DFT results

Cd5Pb3Te8 (Cm) was studied in TASK, where its electron effective mass m* equals 0.34 m0.